Simulation summary

formula, symmetry, case, functional, calculated energy band gap [eV]
GeO₆Sn₂Zn₃, P4mm, P = 2 GPa, hybrid DFT (HSE06), 2.2
Cd₃HgSeTe₃, P3m1, -, r2SCAN0, 1.7